r²SCAN+rVV10 predicts that a surface Ta atom (bonded to H and 5 N; 0.6 Å below the adsorbate-free surface's top heavy atom) beside intact adsorbed SiH(NMe2)3 on clean c-TaN(100) with a distorted structure (0.65 nm⁻² coverage) (remark: the thin slab distorts; the surface is metastable, as it has a lower form) has a r(Ta-H) of 2.05 Å, a distance from Ta to its nearest bonded N neighbour of 2.19 Å and a d_max(Ta–N) of 2.35 Å.